First-principles data

L10 RhV by r²SCAN+SOC → density of electronic states g(E) within roughly 0.2 eV on either side of the Fermi level 1.040 states/eV per atom, average band velocity magnitude at EF 4.526 10⁵ m/s